First-principles data

DFT-r2SCAN gives CaPd2P2 (space group I4/mmm) a ρ of 6.28 g/cm³, an energy above the convex hull of competing phases of -10 meV per atom, a cohesive energy (E_coh) of 4.34 eV atom⁻¹ and a total density of states (TDOS) at EF of 0.35 per eV per atom.

DFT-r2SCAN predicts that perovskite SrPdH3 has a ρ of 5.85 g/cm³, an energy above the convex hull of competing phases of -64 meV per atom, a cohesive energy (E_coh) of 3.16 eV atom⁻¹ and a total density of states (TDOS) at EF of 0.13 per eV per atom.

r²SCAN+rVV10 predicts that Cs2OsO4Cl2 (space group R3m) has a ρ of 3.81 g/cm³, an energy above the convex hull of competing phases of 45 meV per atom and a cohesive energy (E_coh) of 4.25 eV atom⁻¹.

DFT-r2SCAN gives NaLiBa2F6 (space group P21/c) a ρ of 4.97 g/cm³ and a cohesive energy (E_coh) of 4.90 eV atom⁻¹.